Simulation summary

At the DFT (PBEsol) level, the (110) surface of Ag4CuIn [P4/mmm] (4.2 Å film) shows a γ_surf of 1.04 J/m^2.
At the DFT (PBEsol) level, CsRb3Te2Cl8Br4 [P-4m2] shows a ΔEf of -1.31 eV atom⁻¹.
At the B3LYP level, SrFe2OSe2 [Pmmn, no. 59] (remark: not the ground state; doubtful: the k-mesh, or the interpolation on it, may be too coarse) shows a calculated maximum bandgap in the neighbourhood of the Fermi energy of 1.047 eV and a calculated HOMO-LUMO gap of 1.047 eV.
At the rMS-RPBEl level, the (010) surface of CaIr2B2 [Fddd] (6.9 Å film) shows a vacuum work function of 4.19 eV.
According to r2SCAN+SOC, a neutral Ti vacancy (VTi) (site 5 of 5) in Ti7WCu8 [Amm2, no. 38] (supercell size: 32 atoms, reference: pure elements) (remark: doubtful: it includes the strain energy of another functional's geometry) has a defect formation energy of 2.81 eV.
According to r2SCAN+SOC, a neutral Sc-on-Ga antisite (ScGa) in Sc10Ga3Sb3 [P-62m, no. 189] (supercell of 32 atoms) has an average DOS within approximately ±0.4 eV of the Fermi level of 0.809 states/eV per atom.
At the r2SCAN+rVV10 level, TaGe2 [P3212] shows an average DOS within approximately ±0.4 eV of the Fermi level of 0.301 states/eV per atom.
According to HSE06 hybrid DFT, Au substituting for Co in Co2CuSi2 [P4/mbm] (1 in 12) has an average DOS within approximately ±0.4 eV of the Fermi level of 0.203 states/eV per atom.
According to optB88-vdW, the (100) surface of IrIn5 [I4/mcm] (7.1 Å film) has an average DOS within approximately ±0.2 eV of the Fermi level of 0.490 states/eV per atom.
According to PBEsol+D3, the (100) facet of Cs4Cl3Br [I4/mmm, no. 139] (7.0 Å thick film) has an electron affinity of 1.16 eV.
At the DFT (PBEsol) level, hR24-tungsten triboride shows a V/N of 9.1 Å3/atom.
At the r2SCAN meta-GGA level, Nb-site Ag (AgNb) in fergusonite yttrium orthoniobate [C2/c, no. 15] (1 in every 4 substituted) shows a substitution energy E_sub of 13.36 eV.
According to MS1, a neutral Pt vacancy (VPt) (site 3 of 4) in ScFe2Pt9 [P4/mmm, no. 123] (supercell size: 24 atoms, reference: pure elements) (remark: not the ground state; doubtful: it includes the strain energy of another functional's geometry) has a defect formation energy of 2.10 eV.
At the HLE16 level, Pb substituting for Al in AlVO4 [F-43m] (1 in 8) shows a calculated maximum bandgap in the neighbourhood of the Fermi energy of 1.921 eV and a calculated HOMO-LUMO gap of 0.606 eV.
According to BEEF-vdW, Li substituting for Co in Co3Si [P63/mmc] (1 in 18) has an average DOS within approximately ±0.4 eV of the Fermi level of 1.387 states/eV per atom.
According to DFT (PBEsol), HfZrO [P2/m, no. 10] has a bulk elastic modulus of 175 GPa.
At the MACE-MPA-0 (machine-learned potential) level, a neutral Ba vacancy (VBa) (6-fold site) in Ba2Mg2Sb2O [P63/mmc, no. 194] (supercell size: 42 atoms, reference: pure elements) shows a defect formation energy of 3.45 eV.
According to DFT-LDA, Al7P4SbAs2 [P1, no. 1] (remark: doubtful: it includes the strain energy of another functional's geometry) has an excess enthalpy over a mechanical mixture of R3 Al7P4Sb3 and R3 Al7P4As3 of 4.330 meV per atom.
According to r2SCAN+rVV10, Mo2STe2Se [Pm, no. 6] has an average DOS within approximately ±0.4 eV of the Fermi level of 0.317 states/eV per atom and an excess enthalpy over a mechanical mixture of Pm Mo2STe3 and Pm Mo2SSe3 of -38.11 meV per atom.
At the r2SCAN meta-GGA level, Mg2Cd2ZnTe5 [Cm, no. 8] shows a lattice parameter a of 7.877 Å, a b-axis lattice constant of 4.547 Å and a lattice parameter c of 18.78 Å.
According to DFT-LDA, ZrPt2Si2 [Fmmm] (remark: doubtful: the cells may differ in a second way, such as a distortion that only some of them made, so their differences needn't come from the stated change) has an average DOS within approximately ±0.4 eV of the Fermi level of 0.533 states/eV per atom.
According to DFT (PBEsol), ScPd14Zn [P4/mmm, no. 123] has a C33 of 233.2 GPa, a C44 of 86.49 GPa and a Poisson's ratio (Hill) of 0.359.
At the r2SCAN meta-GGA level, In-site Ge (GeIn) (14-fold site) in Ca4MgIn3 [R-3m, no. 166] (1 in every 12 substituted) shows a substitution energy E_sub of 0.00 eV.
At the HSE06 hybrid DFT level, the (100) facet of HfZrNb2Sn2 [I4mm, no. 107] (6.0 Å thick film) shows a calculated band gap Eg of 0.00 eV.
At the MS1 level, Pt substituting for Ag in AuAgIn4 [P4/mmm] (1 in 4) shows an average DOS within approximately ±0.4 eV of the Fermi level of 0.330 states/eV per atom.
At the DFT-LDA level, a (100) film of MgScHf (~8 Å thick, outermost Mg replaced by Zn) shows an average DOS within approximately ±0.2 eV of the Fermi level of 1.272 states/eV per atom.
According to MGGAC, the neutral Sr self-interstitial (Sr_i) in SrCaTi2N4 [P4mm, no. 99] (supercell of 32 atoms) (remark: doubtful: the moment doesn't fit the electron count, so bands are partly filled on this k-mesh) has a net μ_spin per cell of 0.642 μB and a maximum atom-resolved spin moment of 0.074 μB.
At the DFT (PBEsol) level, Ti-site Mn (MnTi) (next to 4 Bi and 8 Ti) in Ti7Bi [I4/mmm, no. 139] (1 in every 28 substituted) (remark: doubtful: it relaxed to a cell whose proportions differ from the given one's by over 8%) shows a substitution energy E_sub of 0.59 eV.
At the DFT (PBEsol) level, Ta3NbN4O4 [C2, no. 5] shows a direction-averaged hole mass mh (harmonic mean) of 0.509 m₀, an arithmetic mean of the Voigt and Reuss shear moduli of 69.22 GPa, a Young's modulus (Voigt–Reuss–Hill average) of 187.1 GPa, a highest Gamma-point phonon wavenumber of the calculated cell of 914.9 cm⁻¹, an excess enthalpy over a mechanical mixture of I41md TaNO and I41md NbNO of 0.190 meV per atom and a Poisson's ratio (Hill) of 0.352.
According to mBEEF, a (001) film of Sc2Zr2N3 (with a thickness of about 11 Å, orientation given in the ordered crystal's own axes) has a vacuum work function of 3.49 eV.
At the PET-OMat-S (machine-learned potential) level, Sc3FeIn3Ge2 [P-62m, no. 189] shows a V/N of 19.7 Å3/atom.
At the r2SCAN+D3(BJ)-ATM level, B-site Si (SiB) (site 2 of 2) in copper tetraborate [Cmcm, no. 63] (1 in every 16 substituted) (remark: doubtful: it includes the strain energy of another functional's geometry) shows a substitution energy E_sub of -0.17 eV.